First-principles data

ordered Ta1.5Nb0.5Se1.5S1.5 (Pm, monoclinic); PET-OMat-S (machine-learned potential); E_form -0.88 eV/atom
Ca2ZrO4 (Pbam, orthorhombic); WC (remark: doubtful: it includes the strain energy of another functional's geometry); E_form -3.44 eV/atom